Computed values

## SrO2 (I4/mmm)
PBEsol results
formation energy: -2.00 eV atom⁻¹
measured: formation enthalpy = -156.4 kcal/mol (single crystal, 298 K)

## In6NAs5 (P3m1)
r2SCAN results
formation energy: -0.22 eV atom⁻¹

## FePtAuNi (Pmmm)
SevenNet-0 (machine-learned potential) results
remark: not the ground state
formation energy: -0.02 eV atom⁻¹

## WNbSi4 (C2/m)
PET-OMAD-S (machine-learned potential) results
formation energy: -0.51 eV atom⁻¹

## Ta2Te3Se (P3m1)
PBE+D3(BJ) results
formation energy: -0.43 eV atom⁻¹

## anti-NiAs-type NbN
revPBE results
remark: doubtful: it includes the strain energy of another functional's geometry
formation energy: -0.99 eV atom⁻¹
measured: NbN (phase not stated): formation enthalpy = -56.2 kcal/mol (298 K)

## GeBi4Te7 (P-3m1)
PET-OMAD-S (machine-learned potential) results
remark: doubtful: it includes the strain energy of another functional's geometry
formation energy: -0.20 eV atom⁻¹
measured: formation enthalpy = -191 kJ/mol

## Zr2HfBa3O9 (Cmmm)
PBE results
formation energy: -3.35 eV atom⁻¹

## ordered Mg0.5Zn0.5Te (P3m1)
MACE-MPA-0+D3(BJ) (machine-learned potential) results
formation energy: -0.58 eV atom⁻¹

## Bi2MnTe4 (R-3m)
vdW-DF2 results
formation energy: -0.21 eV atom⁻¹

## Al2YN3 (P-3m1)
LDA results
formation energy: -1.50 eV atom⁻¹

## TiHfSr2O6 (I4/m)
r2SCAN results
remark: doubtful: it includes the strain energy of another functional's geometry
formation energy: -3.60 eV atom⁻¹

## La3FeAl2O9 (P4/mmm)
r2SCAN results
remark: doubtful: it includes the strain energy of another functional's geometry
formation energy: -3.33 eV atom⁻¹

## RuCoTiSi6 (Imm2)
SevenNet-l3i5 (machine-learned potential) results
formation energy: -0.43 eV atom⁻¹

## RuNi3Si8 (C2/m)
PBE results
remark: doubtful: it includes the strain energy of another functional's geometry
formation energy: -0.36 eV atom⁻¹

## PbZnTe2 (R-3m)
PBE results
formation energy: -0.26 eV atom⁻¹

## TiZrBa2S6 (Pmm2)
PBE results
formation energy: -1.70 eV atom⁻¹

## Ga6Co6Mg (P6/mmm)
r2SCAN results
remark: doubtful
formation energy: -0.17 eV atom⁻¹

## Sn6Pb2SSe5Te2 (Pm)
PET-OMat-S (machine-learned potential) results
formation energy: -0.41 eV atom⁻¹

## SrPbSn2O6 (P4/mmm)
r2SCAN results
formation energy: -2.03 eV atom⁻¹

## SnAl4 (I4/mmm)
MACE-MPA-0 (machine-learned potential) results
formation energy: 0.10 eV atom⁻¹

## PdPtTe2Se2 (P3m1)
PBEsol results
formation energy: -0.38 eV atom⁻¹

## TaMo3S8 (P-6m2)
PBE results
remark: doubtful: it includes the strain energy of another functional's geometry
formation energy: -0.90 eV atom⁻¹

## CrMoS6 (Fm-3m)
LDA results
remark: doubtful: it includes the strain energy of another functional's geometry
formation energy: -0.09 eV atom⁻¹